Computed values

formula & system & method & remark & energy of the transition state relative to the gas-phase reactant [eV] \\
\hline
the reaction MoF6* → MoF5* + F* on Mo(110) & - & optB88-vdW//rev-vdW-DF2 & the same calculation in rev-vdW-DF2 missed its lab check; the saddle is mainly another motion than the bond's breaking & -2.20 \\
elementary step (CH₃)₂NNH₂* → N(CH₃)₂* + NH₂* on Rh(111) at an N precoverage of 6.0 nm⁻² & surface cell area 1.01 nm² & optB88-vdW//rev-vdW-DF2 & the same calculation in rev-vdW-DF2 missed its lab check on clean surfaces' barriers; the layer has a lower arrangement that the search missed; the layer rearranges into a higher form than its reference, and a lower one may exist; any barrier to entering the layer is left out & -1.10 \\
reaction Al(acac)(CH3)2* → Al(CH3)2* + acac* on Ru(0001) & acac: acetylacetonate & optB88-vdW//rev-vdW-DF2 & the same calculation in rev-vdW-DF2 missed its lab check; only an estimate, as no saddle converged; further bonds break past the saddle & -1.04 \\
reaction Ir(acac)3* → Ir(CH3C(O)CC(CH3)O)(acac)2* + H* on Ir(111) precovered with 5.0 O per nm² & 1.61 nm² cell, acac: acetylacetonate & RPBE//rev-vdW-DF2 & any barrier to entering the layer is left out & 3.14 \\
reaction MoH2Cp2* → MoH2(cyclo[CCHCHCHCH])(Cp)* + H* on Si-terminated tetragonal MoSi2(112) precovered with 15.7 Si per nm² & A = 1.65 nm² & r²SCAN+rVV10//rev-vdW-DF2 & the same calculation in rev-vdW-DF2 missed its lab check on clean surfaces' barriers; the barrier may be far too high, as the path may not begin at the reactant's lowest pose; the surface itself rearranges; the layer rearranges into a lower form than its reference; the search may have missed a lower arrangement of the layer; the layer is metastable & 0.25 \\
surface decomposition of SiCl$_3$CH$_3$* to SiCl$_2$CH$_3$* + Cl* on the Si termination of TiSi$_2$(111) in the C54 phase & - & RPBE//rev-vdW-DF2 & - & 1.26 \\